Simulation summary

Task: estimate the DFT-r2SCAN result for Li at the Cu position (Li_Cu) in quadruple perovskite Cu3Mn4CeO12 (1 in 6).
Answer: density of states within about 0.4 eV of the Fermi level 0.400 states/eV per atom, spin polarisation near the Fermi level 1.90 %, net spin moment of the cell 30.44 μB and largest spin moment on one atom 3.071 μB

Task: estimate the r²SCAN+rVV10+SOC result for a neutral Al vacancy (V_Al) in rhombohedral intermetallic Pt2Cu2Al (R-3m) (35-atom cell).
Answer: density of states within about 0.4 eV of the Fermi level 0.514 states/eV per atom

Q: What does DFT (LDA) give for BaPt2Cd4 (P42/mnm)?
A: The density of states within about 0.4 eV of the Fermi level is 0.366 states/eV per atom.

Task: estimate the DFT-r2SCAN result for S at the N position (S_N) in rhombohedral Zr2Hf3C4N (R-3m) (1 in 4).
Answer: density of states within about 0.4 eV of the Fermi level 0.188 states/eV per atom

Q: What does HSEsol give for a neutral C-on-S antisite defect (C_S) in hexagonal SnNb4C2S (P-6m2) (32-atom cell)?
A: The density of states within about 0.4 eV of the Fermi level is 0.359 states/eV per atom.

Q: What does rSCAN give for monoclinic TiSiGe (Pm) (remark: doubtful: the average over energy may be far from the value at the Fermi level itself, and can even change the other way)?
A: The density of states within about 0.4 eV of the Fermi level is 0.297 states/eV per atom.

Task: estimate the HISS result for a neutral Sr vacancy (V_Sr) in tetragonal intermetallic SrZn3Ga (I4mm) (25-atom cell).
Answer: density of states within about 0.4 eV of the Fermi level 0.358 states/eV per atom

Task: estimate the r²SCAN+rVV10+SOC result for a neutral Ti-on-Pd antisite defect (Ti_Pd) (site 3 of 3) in trigonal Pd3Ti2Te8Se2 (P3m1) (45-atom cell).
Answer: density of states within about 0.4 eV of the Fermi level 0.535 states/eV per atom